compound, symmetry, method, result
monoclinic Ca8 Ir2 Sn1, C2, r2SCAN meta-GGA, "ωp 1.88 eV; root-mean-square Fermi velocity 2.85 ×10⁵ m/s; λ × ρ0 43.4 ×10⁻¹⁶ Ω m²; ħω_p,min 1.53 eV; Drude plasma energy (maximum over directions) 2.22 eV; product of bulk resistivity and mean free path (ρ0λ) along the optimal axis 32.5 ×10⁻¹⁶ Ω m²"
monoclinic Fe2 Ga1 Mn1 N1, C2/m, r2SCAN meta-GGA, net magnetization 0.0 μB/atom
orthorhombic Np1 Ra1 S3, Pnma, r2SCAN+rVV10, enthalpy of formation -2.1 eV per atom
monoclinic cobalt(IV) oxide, C2/m, r2SCAN+U+rVV10, me*[010] 2.2 m0; electron effective mass along a 4.0 m0
monoclinic C16H18FNO2, C2, r2SCAN+rVV10 shifted to the HSE06 gap, static refractive index n(0) 1.67; clamped-ion dielectric permittivity ε(∞) 2.79; refractive index at 589 nm 1.70; zero-frequency electronic birefringence Δn(0) 0.093; optical anisotropy Δn (589 nm) 0.102; Abbe no. 29
Ca2PdAg3, Cm, r2SCAN meta-GGA, absorptive part of the interband relative permittivity at 3 eV 6.1; absorptive part of the interband relative permittivity at 5 eV 3.5
LaY2InC, P4/mmm, r2SCAN meta-GGA, atomic volume 26 Å3/atom
rhombohedral Cl6 Cs2 Rb1 Zr1, R-3m, r2SCAN+rVV10 shifted to the HSE06 gap, "static refractive index n(0) 1.71; clamped-ion dielectric permittivity ε(∞) 2.92; refractive index at 589 nm 1.59; zero-frequency electronic birefringence Δn(0) 0.022; optical anisotropy Δn (589 nm) 0.008; E_onset (direct absorption, α = 1/μm) 1.66 eV"